amorphous SiC:H with a hydrogen content of 42 at.% (simulation cell Si₄₀C₄₄H₆₀), reaction Si-Si + H2 → Si-H + H-Si of one molecule with one Si-Si bond, at one 2.49 Å bond picked for a low product, with the attacked Si bonded to 3 C and 1 Si, and the leaving Si to 1 H, 2 C and 1 Si at angles of 96°, 107° and 119° to the bond
functional: transition-state theory on r2SCAN+rVV10
remark: not checked against measurements; the glass is a bond-switching model; other bonds change too; no tunnelling or back reaction
decadic logarithm of the kinetic prefactor in s⁻¹ with the zero-point vibrational term at 25 °C: 13.5
log10 of the rate constant in s⁻¹ from the pre-reaction complex at 400 °C: 7.1
log10 of the number of reactions per bond per second at 400 °C when equilibrated with the gas at 1 bar: -8.6
decadic logarithm of the kinetic prefactor in s⁻¹ with the zero-point vibrational term at 400 °C: 13.0
log10 of the rate constant in s⁻¹ from the pre-reaction complex at 900 °C: 9.4
log10 of the number of reactions per bond per second at 900 °C when equilibrated with the gas at 1 bar: -2.2